Computed values

2H-MoTe2 (P63/mmc) with a substitutional Nb_Mo density of 5.4×10²⁰ cm⁻³ (4.17% of the Mo sublattice), bulk layered crystal, periodic array of neutral dopants, at the undoped r2SCAN+rVV10 lattice, no spin-orbit coupling by LAK on r2SCAN+rVV10 geometries (remark: not checked against measurements) => number of free holes per dopant 1